Computed values

pristine W(110), one impact of a neutral 25 eV Ar atom, normal incidence, aimed 0.1 Å from the topmost W atom, impact parameters 0.10 Å to top-layer W and 1.48 Å to W lying 2.1 Å below the top, slab temperature 0 K, depth measured from the topmost host atom (negative above it) by r2SCAN molecular dynamics (remark: one trajectory, not a mean) -> projectile nearest-neighbour distance after 39.4 fs 2.26 angstrom, projectile nearest-neighbour distance after 48 fs 3.19 angstrom, projectile nearest-neighbour distance after 56.4 fs 4.07 angstrom, projectile nearest-neighbour distance after 64.7 fs 4.59 angstrom
one Cl atom replacing one O atom in a-InGaZnO4 cooled at a rate of 3 K ps⁻¹, first coordination shell of the O site before defect formation: Zn 2.02 Å, In 2.07 Å, Zn 2.10 Å, In 2.12 Å by HSE06 (remark: a learned potential made the glass; not checked against measurements; one site in one model; the ion has left its site, so it's more like an interstitial near a neutral vacancy; includes a lasting rearrangement of the glass) -> E_CBM - E(+1/-1) -0.75 eV
outward N diffusion at Ru(0001), most weakly bound atom of a 10.5 atoms/nm² N adlayer (6 per cell), the rest remaining adsorbed, from its most stable site at a depth of 2.15–4.3 Å to its most stable subsurface site within 2.15 Å of the surface by RPBE on rescaled rev-vdW-DF2 geometries (remark: not checked against measurements) -> energy barrier for the entire pathway, neglecting zero-point vibrational energy 1.02 eV
free-standing (-111) slab of monoclinic (P21/c) ZrO2 with 5 cation layers, each surface carrying 1 added HF per 44 Å² by r2SCAN+rVV10 (remark: not checked against measurements) -> mean QTAIM charge of the cations in cation plane 1 from the surface (top and bottom averaged) 2.67 e, mean QTAIM charge of the cations in cation plane 2 from the surface (top and bottom averaged) 2.68 e, mean QTAIM charge of the cations in cation plane 3 from the surface (top and bottom averaged) 2.67 e
breaking of the boron–oxygen bond of BF2–OSi(OH)3, a molecular model of borosilicate glass, by solvent water, 3 additional explicit water molecules, pure water, associative mechanism by ωB97M-V/SMD//B3LYP-D4 (remark: this method missed its lab check) -> electronic energy of the reactant complex relative to the isolated reactants -42.3 kJ mol⁻¹, electronic energy ΔE of the first intermediate (an adduct) with the separated reactants as zero -101.5 kJ mol⁻¹, electronic energy ΔE of the second TS (transfer of 3 H) measured from the separated reactants -64.2 kJ mol⁻¹, INT2 (adduct) electronic energy relative to infinitely separated reactants -68.4 kJ mol⁻¹, electronic energy of TS3 (B-O bond cleavage) relative to the separated reactants -50.9 kJ mol⁻¹, ΔEel(separated reactants → product complex) -86.8 kJ mol⁻¹
gas-phase electron-impact dissociative ionization PbF3 + e⁻ → F⁺ + PbF2 + 2e⁻ by CCSD(T)//ωB97X-D3(BJ) (remark: not checked against measurements) -> thermodynamic threshold (T = 0 K) 18.64 eV
L12 Al3Li(111) roughened by a half-monolayer strip of its own atoms between two straight steps, terraces ~14.7 Å wide, 166 Å² lateral cell by LAK + Boltzmann transport (remark: the same calculation in r2SCAN missed its lab check on pure metals) -> 1 − p, with p the Fuchs specularity parameter (0 for specular reflection) 0.765, excess resistivity × film thickness per surface, thick-film limit, mean over current directions 11.28 μΩ cm nm, Δρ·d per surface (thick-film limit, current along [10-1], parallel to the steps) 10.59 μΩ cm nm, Δρ⊥·t per surface in the large-thickness limit (current across the steps, along [1-21]) 11.96 μΩ cm nm
Mo(110) surface reaction step Zn(C2H5)2(s) + MoOF4(s) → Zn(C2H5)2F(s) + MoOF3(s), with (s) denoting an adsorbed surface species by harmonic transition-state theory on optB88-vdW//rev-vdW-DF2 (remark: the same calculation in rev-vdW-DF2 missed its lab check on barriers; the barrier may be too low, as DFT didn't follow the whole path) -> log10(kf/s⁻¹) at 200 °C, per site at unit coverages 10.1, log10(kf/s⁻¹) at 300 °C, per site at unit coverages 10.6, log10(kf/s⁻¹) at 400 °C, per site at unit coverages 10.9
first activated complex formed as H3PO4 breaks the Si–N bond of SiF3–N(SiH3)2 (a cluster mimicking silicon nitride) in aqueous medium, 3 further explicit waters, etchant at 1 mol/L, associative path; at this point: Si-O forms by B3LYP-D4/C-PCM -> Si–N distance to the leaving group 1.688 angstrom, absolute value of the imaginary frequency 55 cm⁻¹, internuclear distance of the nascent Si–O bond 2.447 angstrom, attack angle relative to the bond to the leaving group 80 degrees
gas-phase electron-impact dissociative ionization e + CrO2Cl(NH2) → CrO2Cl⁺ + NH2 + 2e by PBE0-D3(BJ)//ωB97X-D3(BJ) (remark: not checked against measurements) -> thermodynamic threshold (T = 0 K) 13.52 eV
Si52N56H16 supercell representing Si-rich amorphous SiN:H with 13 at% H, reaction Si-H + H2O → Si-OH + H2 of one molecule with one Si-H bond, at one 1.49 Å bond picked as typical, with the attacked Si bonded to 1 H, 1 N and 2 Si, and the leaving H to 1 Si by rev-vdW-DF2 on r2SCAN+rVV10 geometries (remark: the same calculation in r2SCAN+rVV10 missed its lab check on reaction energies; the glass is a bond-switching model) -> reaction energy E_rxn (w.r.t. the isolated molecule and bare glass, by-product outgassed, negative if downhill) -0.93 eV
amorphous indium zinc oxide with an atomic In:Zn ratio of 1:5, O atom (bonded to 1 In and 3 Zn; 2.46 Å from the defect) at an O vacancy (charge +2; the missing O was bonded to 2 In and 2 Zn; nearest metals In at 1.8 Å, Zn at 2.2 Å, Zn at 2.5 Å, In at 2.9 Å and Zn at 3.2 Å) by HSE06 on r2SCAN geometries (remark: such values missed their lab check; a learned potential made the glass) -> ¹⁷O QCC (C_Q) -2.67 MHz